First-principles data

We ran r2SCAN (VASP) on the Na interstitial at a 3SSF(5,3) on (0001) in SiC in No. 186 (4H, Zhdanov sequence towards the Si face, q = +1) (remark: not checked against measurements; uncertain by about 0.01 eV from the potential step across the fault) and found that its E$_{seg}$ to the most favorable site near the polar fault's center, referenced to the side where the guest is lower in energy (negative = binding) is 0.190 eV. We ran rev-vdW-DF2 on titanium incorporated at one Al lattice site 2.9 Å beneath the NiAl(100) surface (Al-terminated) (remark: this method missed its lab check on pure metals) and found that its energy of segregation from the corresponding site 5.7 Å deep to this site (negative if favorable) is -0.17 eV. When Sn_Ti at the unstable stacking fault along the 1/3[$\bar{1}$2$\bar{1}$0] slip path on (10$\bar{1}$0) in Ti in No. 194 is calculated with PBEsol on r2SCAN geometries (remark: not checked against measurements), the segregation energy at the site closest to the fault plane (negative = bound) is 0.001 eV and the minimum segregation energy among sites near the fault, negative if attractive is -0.195 eV.